hydroxylated monoclinic HfO2(-111), with 2.3 terminal OH, 2.3 bridging OH and 2.3 H2O per nm², surface Hf atom (bonded to 6 O, and to F of the adsorbate; 2.4 Å below the adsorbate-free surface's top heavy atom) beside reacted HF (split into F (on Hf) and H (on O)), coverage 0.76 per nm² / HSE06 ΔSCF on r2SCAN+rVV10 geometries (remark: its lab check passed, but had no case like this; other products may be lower; less sure for a transition metal in a compound) / Hf 4f7/2 binding energy shift relative to the substrate peak: 0.23 eV